{"formula": "triclinic hafnium titanate (HfTiO4)", "sg": "No. 2", "case": "hydrogen interstitial", "xc": "DD-RSH-CAM", "remark": "further charges may be stable", "transition level below conduction band (+1/0) [eV]": 1.81}
{"formula": "black P", "sg": "Cmce", "case": "interstitial P", "xc": "DFT-HSE06", "remark": "further charges may be stable", "transition level below conduction band (0/-1) [eV]": 0.51}